- Zr3Mn2Ni (space group P4/mmm): r2SCAN+SOC Mn orbital moment for magnetization along the c axis -0.002 μB, Mn orbital moment for magnetization along the a axis 0.002 μB
- ML BiOI supported on Ir(110): r2SCAN+rVV10 with HSE06 band edges (remark: this method failed a lab check: a barrier's change between two contacts, against spectra) barrier height ΦBn -0.545 eV
- HoCoO3 (space group Pnma), on the r2SCAN+U structure: G0W0@r2SCAN (remark: 4f levels left out) theoretical Eg^dir 1.78 eV
- La3SbAsO (space group P21/m): r2SCAN+rVV10 Vzz(Sb) 5.69 ×10²¹ V/m², η of the EFG at Sb 0.09, Sb NQCC (absolute value) 74.7 MHz, highest-frequency Sb NQR line 22.4 MHz, Vzz(As) 2.10 ×10²¹ V/m², η of the EFG at As 0.88
- NaC2O2 (space group P2_1/c), temp. 300 K: r²SCAN κL,b 1.5 W/m·K
- Nb2ZrZnO8 (space group P2), Al incorporated on the Zn sublattice, at the chemical potential limit most favorable to the defect: r2SCAN with HSE06 band edges (remark: further charges may be stable) ΔHf (EF = E_VBM + Eg/2) -0.87 eV
- In2Sc4O9 (space group P-3c1), hole-type charge carriers: r2SCAN+SOC maximum power factor divided by relaxation time at 300 K 18 ×10¹⁰ W/(m K² s), maximum power factor divided by relaxation time at 600 K 26 ×10¹⁰ W/(m K² s), maximum power factor divided by relaxation time at 900 K 28 ×10¹⁰ W/(m K² s)
- Pt3PdSb2 (space group C2/m): r²SCAN η of the EFG at Pd 0.40
- Zn2IrZr (space group Pmmn), Ir-193 Mossbauer data: r²SCAN quadrupole splitting ΔEQ of Ir -1.32 mm/s, Vzz(Ir) -8.35 ×10²¹ V/m², η of the EFG at Ir 0.40
- NbKS2 (space group P6_3/mmc), hole-type charge carriers: r2SCAN+SOC (remark: The undoped crystal's own electrons and holes change the coefficient by 10 μV/K or more up to 10¹⁸ per cm³ at 900 K, and the second set's often at heavier doping and lower temperature too. Those values hang on the gap, and on giving electrons and holes the same relaxation time. r2SCAN usually makes a gap too narrow. HSE06 gives these bands a gap of 1.29 eV) 600 K Seebeck coefficient when doped to 1e+21 carriers per cubic centimeter 79 uV/K
- Li3AgNp2Se6 (space group C2/m): r²SCAN average Bader volume per Li atom 4.1 Å3, average Bader volume per Ag atom 20.4 Å3, average Bader volume per Np atom 19.9 Å3, average Bader volume per Se atom 34.0 Å3
- Hf2Fe3Ir (space group R-3m): r2SCAN+SOC Hf orbital moment for magnetization along the c axis -0.048 μB, Ir orbital moment for magnetization along the c axis 0.078 μB, Hf orbital moment for magnetization along the a axis -0.044 μB, Ir orbital moment for magnetization along the a axis 0.045 μB
- IrOsCsP2 (space group I-4m2), Ir-193 Mossbauer data: r²SCAN quadrupole splitting ΔEQ of Ir 3.75 mm/s, Vzz(Ir) 24.3 ×10²¹ V/m², η of the EFG at Ir 0.00
- Bi6AuAg (space group R-3), Au-197 Mossbauer data: r2SCAN+rVV10 quadrupole splitting ΔEQ of Au 1.25 mm/s, Vzz(Au) 11.8 ×10²¹ V/m², η of the EFG at Au 0.00
- AgIr2Sc4 (space group R-3m), Ir-193 Mossbauer data: r²SCAN quadrupole splitting ΔEQ of Ir 0.61 mm/s, Vzz(Ir) 3.99 ×10²¹ V/m², η of the EFG at Ir 0.00
- IrNi3 (space group I4/mmm): r²SCAN Vzz(Ir) -2.99 ×10²¹ V/m², η of the EFG at Ir 0.00, Ir NQCC (absolute value) 59.0 MHz, highest-frequency Ir NQR line 29.5 MHz
- Mn9NbZr2 (space group R-3m): r2SCAN+SOC magnetic anisotropy constant K 0.39 MJ/m³, E_MCA 0.051 meV per magnetic atom
- C16H12BrN3S (space group P-1): r2SCAN+rVV10 shifted to the HSE06 gap α_dir(589 nm) 23 per μm
- FeSeO3F (space group P2_1/c): r2SCAN+SOC magnetic anisotropy constant K 0.092 MJ/m³, E_MCA 0.045 meV per magnetic atom
- YFeRuSi2 (space group I-4m2): r²SCAN Curie–Weiss temperature -431 K
- IrCo (space group Pmmn): r²SCAN η of the EFG at Co 0.00, Vzz(Ir) -1.23 ×10²¹ V/m², η of the EFG at Ir 0.67
- GaSb(100)/InGaSb2(001) [zincblende (100)], coincidence cell 4: r2SCAN+rVV10 (remark: not checked against measurements) hole barrier from GaSb into InGaSb2 -0.05 eV
- film of cubic GaN(110) on cubic C(110): r2SCAN+rVV10 work of separation 2.73 J m-2, interfacial dipole -1.02 eV
- Ga2ZnAu (space group P2_1/m): r²SCAN Vzz(Au) 6.68 ×10²¹ V/m², η of the EFG at Au 0.41, Au NQCC (absolute value) 88.4 MHz, highest-frequency Au NQR line 45.4 MHz
- Al5AuPtCa (space group Imm2): r²SCAN Vzz(Au) 4.82 ×10²¹ V/m², η of the EFG at Au 0.70, Au NQCC (absolute value) 63.7 MHz, highest-frequency Au NQR line 34.4 MHz
- VCa2NaF8 (space group Cmmm): r2SCAN+SOC magnetic anisotropy constant K 0.0060 MJ/m³, E_MCA 0.0065 meV per magnetic atom
- I-42d ZnSnAs2(100) on I-42d CdSnAs2(100), fit 2: r2SCAN+rVV10 interfacial dipole 0.10 eV
- CaH2P4O12 (space group P2_1/c), temp. 300 K: r²SCAN median lifetime of the phonons responsible for heat conduction 7.2 ps
- 2H-MoS2, Ta–P complex (Ta_Mo–P_S): HSE pairing energy for Fermi level at the valence band maximum (> 0 is attractive) -0.13 eV, pairing energy for neutral pair from neutral constituents (> 0 is attractive) -0.13 eV
- C18H8N2 (space group P2_1/c): r2SCAN+rVV10 Bader partial charge averaged over H sites 0.06 e
- amorphous Sb34Se66: r²SCAN static k value 20.786
- Cr3TiGe2C2 (space group P3m1): r2SCAN+SOC magnetic anisotropy constant K -0.11 MJ/m³, E_MCA -0.022 meV per magnetic atom